Computed values

| crystal | symmetry | method | result |
|---|---|---|---|
| rhombohedral LiMgH3 | R3c | at 0 K, r2SCAN | largest component of the clamped Pockels tensor 2.30 pm/V; maximum clamped electro-optic figure of merit n³r 15.7 pm/V; highest ratio of constant-strain n³r to relative permittivity along the field 1.31 pm/V |
| tetragonal Hg2SiTe4 | I-4 | at 0 K, r2SCAN+rVV10 | largest component of the clamped Pockels tensor 10.38 pm/V; maximum n³r (clamped) 412.2 pm/V; clamped (n³r/ε)_max with ε along the field 22.89 pm/V |
| monoclinic ScTaO3F2 | C2/c | at 0 K, the Pockels tensor | largest component of the clamped Pockels tensor 0.00 pm/V; highest ratio of constant-strain n³r to relative permittivity along the field 0.00 pm/V; maximum clamped electro-optic figure of merit n³r 0.0 pm/V |
| cubic Rb2Pb2O3 | I2_13 | at 0 K, r2SCAN | largest component of the clamped Pockels tensor 0.84 pm/V; maximum clamped electro-optic figure of merit n³r 7.7 pm/V; highest ratio of constant-strain n³r to relative permittivity along the field 0.87 pm/V |
| tetragonal CsMg2BiTe | I4mm | at 0 K, r2SCAN+rVV10 | largest component of the clamped Pockels tensor 2.69 pm/V; maximum n³r (clamped) 33.9 pm/V; clamped (n³r/ε)_max with ε along the field 3.76 pm/V |
| trigonal CsOH | P3m1 | at 0 K, r2SCAN | largest component of the clamped Pockels tensor 12.79 pm/V; maximum n³r (clamped) 48.6 pm/V; clamped (n³r/ε)_max with ε along the field 2.85 pm/V |
| RbTlO(CO3) | Pm | at 0 K, r2SCAN | largest component of the clamped Pockels tensor 10.45 pm/V; maximum clamped electro-optic figure of merit n³r 71.3 pm/V; highest ratio of constant-strain n³r to relative permittivity along the field 5.56 pm/V |
| WSb2O6 | Pc | at 0 K, r2SCAN | largest component of the clamped Pockels tensor 17.19 pm/V; maximum clamped electro-optic figure of merit n³r 243.4 pm/V; highest ratio of constant-strain n³r to relative permittivity along the field 6.90 pm/V |
| NaI3Br3 | P1 | at 0 K, r2SCAN+rVV10 | largest component of the clamped Pockels tensor 14.77 pm/V; maximum clamped electro-optic figure of merit n³r 140.5 pm/V; highest ratio of constant-strain n³r to relative permittivity along the field 23.75 pm/V |
| monoclinic NaVWO6 | Cm | at 0 K, r2SCAN | largest component of the clamped Pockels tensor 5.39 pm/V; maximum clamped electro-optic figure of merit n³r 41.5 pm/V; highest ratio of constant-strain n³r to relative permittivity along the field 3.31 pm/V |
| AgGaSiTe4 | I-4 | at 0 K, r2SCAN+rVV10 | largest component of the clamped Pockels tensor 6.70 pm/V; maximum n³r (clamped) 179.2 pm/V; clamped (n³r/ε)_max with ε along the field 16.42 pm/V |
| K3SbSe3S | R3c | at 0 K, r2SCAN | largest component of the clamped Pockels tensor 6.29 pm/V; maximum n³r (clamped) 52.2 pm/V; highest ratio of constant-strain n³r to relative permittivity along the field 7.08 pm/V |
| triclinic K2NbO3(OH) | P1 | at 0 K, r2SCAN | largest component of the clamped Pockels tensor 30.28 pm/V; maximum clamped electro-optic figure of merit n³r 199.8 pm/V; highest ratio of constant-strain n³r to relative permittivity along the field 10.99 pm/V |
| triclinic RbMoO3F | P1 | at 0 K, r2SCAN | largest component of the clamped Pockels tensor 29.56 pm/V; highest ratio of constant-strain n³r to relative permittivity along the field 19.73 pm/V; maximum clamped electro-optic figure of merit n³r 210.1 pm/V |
| rhombohedral Ca2HfTiO6 | R3 | at 0 K, r2SCAN | largest component of the clamped Pockels tensor 17.72 pm/V; maximum clamped electro-optic figure of merit n³r 167.5 pm/V; highest ratio of constant-strain n³r to relative permittivity along the field 4.67 pm/V |
| rhombohedral K3SbSeS3 | R3c | at 0 K, r2SCAN+rVV10 | largest component of the clamped Pockels tensor 7.35 pm/V; maximum n³r (clamped) 60.9 pm/V; clamped (n³r/ε)_max with ε along the field 7.31 pm/V |
| tetragonal SrZn(CN2)2 | I-42d | at 0 K, PBEsol | largest component of the clamped Pockels tensor 1.95 pm/V; maximum n³r (clamped) 15.6 pm/V; highest ratio of constant-strain n³r to relative permittivity along the field 1.44 pm/V |
| rhombohedral BaZr2SnO6 | R3m | at 0 K, r2SCAN | largest component of the clamped Pockels tensor 7.64 pm/V; maximum clamped electro-optic figure of merit n³r 76.8 pm/V; highest ratio of constant-strain n³r to relative permittivity along the field 3.51 pm/V |
| cubic TlZnF3 | Pm-3m | at 0 K, the Pockels tensor | largest component of the clamped Pockels tensor 0.00 pm/V; clamped (n³r/ε)_max with ε along the field 0.00 pm/V; maximum n³r (clamped) 0.00 pm/V |
| monoclinic NaTiO(PO4) | P2_1/c | at 0 K, the Pockels tensor | largest component of the clamped Pockels tensor 0.00 pm/V; highest ratio of constant-strain n³r to relative permittivity along the field 0.00 pm/V; maximum clamped electro-optic figure of merit n³r 0.0 pm/V |
| monoclinic Sr3Ga2TiO8 | P2_1 | at 0 K, r2SCAN | largest component of the clamped Pockels tensor 1.03 pm/V; maximum clamped electro-optic figure of merit n³r 8.5 pm/V; highest ratio of constant-strain n³r to relative permittivity along the field 0.39 pm/V |
| fresnoite (Ba2TiSi2O8) | - | at 0 K, r2SCAN | largest component of the clamped Pockels tensor 4.83 pm/V; highest ratio of constant-strain n³r to relative permittivity along the field 2.08 pm/V; maximum clamped electro-optic figure of merit n³r 27.0 pm/V |
| Cd(OH)Br | R3m | at 0 K, r2SCAN+rVV10 | largest component of the clamped Pockels tensor 8.05 pm/V; maximum n³r (clamped) 56.8 pm/V; clamped (n³r/ε)_max with ε along the field 8.30 pm/V |
| alpha-Li3BN2 | - | at 0 K, the Pockels tensor | largest component of the clamped Pockels tensor 0.00 pm/V; clamped (n³r/ε)_max with ε along the field 0.00 pm/V; maximum n³r (clamped) 0.00 pm/V |